First-principles data

According to r²SCAN, orthorhombic TlAuTe [Pbca] has a ρ$_{calc}$ of 9.24 g cm⁻³, an E$_{compound}$ − E$_{competing}$ phases of 7 meV/atom and an atomisation energy per atom of 2.84 eV/atom.
According to r²SCAN, trigonal BaMgCd$_{4}$P$_{4}$ [P$\bar{3}$m1] has a ρ$_{calc}$ of 5.29 g cm⁻³, an E$_{compound}$ − E$_{competing}$ phases of 45 meV/atom and an atomisation energy per atom of 2.68 eV/atom.
At the r²SCAN level, orthorhombic CrZrV$_{2}$O$_{6}$ [Ibca] shows a ρ$_{calc}$ of 5.13 g cm⁻³, an E$_{compound}$ − E$_{competing}$ phases of 108 meV/atom and an atomisation energy per atom of 6.30 eV/atom.
At the r2SCAN+rVV10 level, tetragonal InAlP$_{2}$ [P$\bar{4}$m2] shows a ρ$_{calc}$ of 3.71 g cm⁻³, an E$_{compound}$ − E$_{competing}$ phases of 14 meV/atom and an atomisation energy per atom of 3.90 eV/atom.
According to r2SCAN+rVV10, rhombohedral Lu$_{2}$S$_{3}$ (lutetium(III) sulfide) [R$\bar{3}$c] has a ρ$_{calc}$ of 6.33 g cm⁻³, an E$_{compound}$ − E$_{competing}$ phases of 14 meV/atom and an atomisation energy per atom of 6.00 eV/atom. When Lu2S3 (R-3c) is measured, the density is 6.26 g/cm³ (corundum).
According to r2SCAN+rVV10, monoclinic Cd$_{4}$Sb$_{3}$As [P2$_{1}$] has a ρ$_{calc}$ of 6.73 g cm⁻³, an E$_{compound}$ − E$_{competing}$ phases of 8 meV/atom and an atomisation energy per atom of 2.19 eV/atom.
According to rev-vdW-DF2, RbInTe2 [I4/mcm] has a ρ$_{calc}$ of 5.24 g cm⁻³ and an E$_{compound}$ − E$_{competing}$ phases of -75 meV/atom.
At the r2SCAN+rVV10 level, monoclinic Zn$_{2}$Sn$_{2}$Sb$_{3}$P [C2] shows a ρ$_{calc}$ of 5.54 g cm⁻³, an E$_{compound}$ − E$_{competing}$ phases of 21 meV/atom and an atomisation energy per atom of 2.89 eV/atom.